monoclinic Sc3BiS6 (010) surface [P21/m, monoclinic], 7.5 Å thick film | r2SCAN+rVV10 | surface energy σ: 0.82 J m⁻²
monoclinic Ga3P2As [Cc, monoclinic] | r2SCAN meta-GGA | lattice parameter along the a axis: 6.761 angstrom | cell parameter along the b axis: 11.71 angstrom | c-axis lattice parameter: 6.760 angstrom